Simulation summary

monoclinic HfO2(-111) hydroxylated to 2.3 bridged and 2.3 terminal OH groups/nm², N atom (in C4H12N2Sn; bonded to 2 C and Sn) of the adsorbed product of the step O-H* + O-Sn(NMe2)3* → (O)2Sn(NMe2)2* + HNMe2 (earlier: Sn(NMe2)4 binds at O-H and loses NMe2 as HNMe2), θ = 0.76 nm⁻² by r2SCAN ΔSCF on r2SCAN+rVV10 geometries (remark: not checked against measurements; the product may have lower forms) → ΔBE(N 1s) relative to N bound to 2 C and Sn in TDMASn vapor 0.18 eV, initial-state N 1s CLS (ref.: N bonded to 2 C and Sn in gas-phase Sn(NMe2)4) 1.09 eV, ΔEFS, final-state part of the N 1s CLS referenced to N bound to 2 C and Sn in gaseous Sn(N(CH3)2)4 -0.91 eV
Al0.25Ga0.75N/GaN(0001) with the Al0.25Ga0.75N coherently strained to the substrate, N atom (bonded to 1 Al at 1.90 Å and 3 Ga at 1.94 to 1.97 Å; 3.2 Å from the defect's centre; 1.6 Å into the Al0.25Ga0.75N from the interface at the N face (000-1) of GaN) at an N vacancy (charge +1; 1.6 Å into the Al0.25Ga0.75N from the interface at the N face (000-1) of GaN) in a stack by r2SCAN ΔSCF on HSE06 geometries (remark: atoms' shifts narrowly missed their lab check; one small model of the interface; the alloy is an ordered stand-in; includes this model's interface dipole) → N 1s core-level shift relative to the mean binding energy inside defect-free GaN 0.26 eV
Ru(0001) surface with a monolayer of hydrogen adsorbed at fcc hollow sites, N atom (bonded to 2 C and Al, and to Ru of the surface; one of 2 alike) of intact adsorbed Al(NMe2)3, θ = 0.99 nm⁻² by r2SCAN ΔSCF on r2SCAN+rVV10 geometries (remark: not checked against measurements; a bond of the surface opens) → core-level N 1s binding-energy shift (relative to N bonded to 2 C and Al in gaseous Al(NMe2)3, after adding the adsorbate-free surface's work function) -0.72 eV, initial-state part of the N 1s shift (relative to N bonded to 2 C and Al in gaseous Al(NMe2)3, after adding the adsorbate-free surface's work function) 1.99 eV, final-state (screening) part of the N 1s shift (relative to N bonded to 2 C and Al in gaseous Al(NMe2)3, after adding the adsorbate-free surface's work function) -2.71 eV
Si3N4/Al0.25Ga0.75N stack with interfaces on the polar Al0.25Ga0.75N faces, N atom (bonded to 2 Si at 1.73 to 1.74 Å and 1 Ga at 1.88 Å; 2.9 Å from the defect's centre; 1.1 Å into the amorphous Si3N4 from the interface at the metal face (0001) of Al0.25Ga0.75N) at an N dangling bond (backed by two Si and one Ga) (charge -1; 1.3 Å into the amorphous Si3N4 from the interface at the metal face (0001) of Al0.25Ga0.75N) in a stack by HSE06 ΔSCF (remark: atoms' shifts narrowly missed their lab check; one small model of the interface) → EB(N 1s, with defect) − EB(N 1s, same atom without defect) -0.58 eV